{"compound": "B2 W₀.₅Mo₀.₅", "space_group": "Pm-3m", "system": "P = 6 GPa", "method": "MACE-MPA-0 (machine-learned potential)", "enthalpy relative to the CuPt type structure [meV/atom]": -408.1}